At the r2SCAN meta-GGA level, a nanosheet of ordered In0.75Ga0.25Te (+1.5% uniaxial strain along the shortest lattice vector) shows a transverse strain in the plane of -0.395 %. At the r2SCAN meta-GGA level, a nanosheet of Sb2S3 (-1.6% uniaxial strain along the shortest lattice vector) shows a transverse strain in the plane of 1.116 %. At the HSE06 hybrid DFT level, a nanosheet of TiSn3Se8 (uniaxial strain of +1.5% in the sheet plane, transverse to the shortest primitive vector) shows a transverse strain in the plane of -0.292 %. According to r2SCAN meta-GGA, a nanosheet of InGa2TeSe2 (uniaxial strain of +1% in the sheet plane, transverse to the shortest primitive vector) has a transverse strain in the plane of -0.235 %. At the r2SCAN meta-GGA level, a nanosheet of NbWTe4 (uniaxial strain of +1% in the sheet plane, transverse to the shortest primitive vector) shows a transverse strain in the plane of -0.110 %.